Computed values

| Formula | Symmetry | Method | Enthalpy of formation [eV per atom] |
|---|---|---|---|
| CsO₄I | F4̄3m | PBEsol+D3(BJ) | -0.69 |
| ordered Mg₀.₅Cd₀.₅Se | R3m | r²SCAN | -1.11 |
| NbAg₃Au | Cm | PET-OMat-S (machine-learned potential) | 0.17 |
| Cs₂NaRhCl₆ | P3̄m1 | r2SCAN+D3(BJ)+SOC | -1.79 |